DFT results

| Formula | Space group | System | Functional | EA [eV] |
|---|---|---|---|---|
| Ba2CaS3 | Immm | (100) surface plane, 8.6-Å-thick slab | LDA | 2.17 |
| Cs2MnBr6 | - | thin (111)-oriented layer, thickness t ≈ 12 Å (ordered-cell indices), Tl substitution at the outermost Cs sites | LDA | 5.81 |
| Cs2PdS2 | Immm | (010) surface plane, 14.7-Å-thick slab | r²SCAN | 2.90 |
| MgCdTe2 | C2/m | (010) surface plane, 8.4-Å-thick slab | r2SCAN+D4+SOC | 4.44 |